Simulation summary

With r2SCAN-D4/SMD//B3LYP-D4, we obtain for the aqueous cleavage of the Si-Si bond of SiH-Si across the dimer of a nine-atom cage cut from Si(100) and capped with H (a cluster model of silicon) by OH⁻ (3 further explicit waters, etchant at 1 mol/L, associative path) (remark: this method missed its lab check) a ΔG(separated reactants → reactant complex) at 25 °C of 30.6 kJ/mol, a Gibbs energy of activation Δ‡G for TS1 measured from the isolated reactants (formation of the Si-O bond, 25 °C) of 48.5 kJ/mol, a Gibbs free energy of the first intermediate (adduct) relative to the separated reactants at 25 °C of 32.3 kJ/mol, a G(TS2) − G(separated reactants) for the Si–Si bond-breaking step at 25 °C of 44.2 kJ/mol, a ΔG(separated reactants → Int2) at 25 °C, with the bond cleaved and a new substituent on the central atom of 7.4 kJ/mol and a ΔG(TS3, H transfer) vs. separated reactants at 25 °C of 4.9 kJ/mol.
With ωB97M-V//r2SCAN+rVV10, we obtain for the reaction O-H* + HfCp2Me2 → O-Hf(C5H5)Me2* + CpH (HfCp2Me2 = bis(cyclopentadienyl)dimethylhafnium) at a full inhibitor layer of butanethiol (bound by BuSH + OH* → C4H9S* + H2O; 3.3 per nm²) on amorphous HfO2 surface bearing 6.7 OH groups per nm² (A = 1.19 nm² per cell) (remark: not checked against measurements; a surface atom is drawn up, over an unknown barrier; one patch of a glass that a learned potential made) a ΔE, separated reactants → adsorbed products of 1.19 eV.